According to LDA, the (001) surface of MoAl12 (Im-3) (3.8 Å film) has a work function Φ of 4.3 eV.

At the rev-vdW-DF2 level, Sn2Pt2S3Se5 (Pm) (remark: doubtful: it includes the strain energy of another functional's geometry) shows a ΔHf of -0.4 eV atom⁻¹.

At the PET-OMat-S (machine-learned potential) level, MnNiSeTe (P3m1) shows a V/N of 19 Å³ per atom.

According to rev-vdW-DF2, the Fe_{Bi} defect (site 3 of 4) in Bi2Se (P-3m1) (12.5% Fe) has a DOS near EF (about ±0.4 eV) of 0.652 states/eV per atom, a spin polarization ratio near the Fermi energy of -26.24 %, a cell spin magnetic moment of 2.399 μB and a largest local spin magnetic moment μ_spin of 2.388 μB.

At the vdW-DF-cx level, Se substituting for S (8-fold site) in KCu4S3 (P4/mmm) (1 in 12) (remark: doubtful) shows a DOS near EF (about ±0.4 eV) of 0.384 states/eV per atom.

At the RPBE+D3 level, the (100) surface of NaAlSi (P4/nmm) (6.1 Å film) shows a work function Φ of 3.7 eV.

According to LDA, SnSi2(110) surface (I41/amd) (3.5 Å film) has a DOS near EF (about ±0.2 eV) of 0.546 states/eV per atom.

Measurements on undoped ZnSe0.5Te0.5 (alloy, F-43m) find a band gap of 2.3 eV. According to HSE06@PBE, the Se_{i}^0 defect in Zn2SeTe (P3m1) (under +3% of biaxial strain in the (0001) plane, 36-atom cell) has a computed largest gap near EF of 1.470 eV and a computed energy gap between occupied and unoccupied states of 1.470 eV.

According to r²SCAN+D3(BJ), the I_{Se} defect (2-fold site) in LiPSe2 (Cc) (under +2.4% of biaxial strain in the (100) plane (on the ordered crystal's own axes), 1 in 16) (remark: doubtful) has a cell spin magnetic moment of 0.111 μB and a largest local spin magnetic moment μ_spin of 0.013 μB.

At the SevenNet-0 (machine-learned potential) level, a neutral F vacancy in H4NF (P63mc) (36-atom cell, from the pure elements) shows a defect formation energy of 4.4 eV.

At the optB88-vdW level, the Re_{Mo} defect in W2MoSi6 (C222) (1 in 4) shows a computed energy gap between occupied and unoccupied states of 0.000 eV.

At the LDA level, Al substituting for Sn (site 4 of 4) in Sn4S5Te3 (Cm) (12.5% Al) shows a DOS near EF (about ±0.4 eV) of 0.301 states/eV per atom.

According to GGA-PBEsol, InBAs2(11-20) surface (P3m1) (7.5 Å film) has a surface formation energy of 0.1 J/m2.

At the SevenNet-l3i5 (machine-learned potential) level, NiCuAl3 (P3m1) shows a ΔHf of -0.4 eV atom⁻¹.

According to PET-OMat-S (machine-learned potential), LiFeN (P63mc) has an elastic constant C44 of 20.25 GPa, a Hill-averaged Poisson ratio of 0.303, a polycrystalline longitudinal sound velocity of 5.494 km/s, a vt (polycrystal) of 2.919 km/s and a Debye temperature ΘD from the average sound velocity of 440.5 K.

According to r²SCAN, the V_{Mn}^0 defect in MnNiP (P-62m) (27-atom cell, from the pure elements) (remark: doubtful: it includes the strain energy of another functional's geometry) has a defect formation energy of 0.4 eV.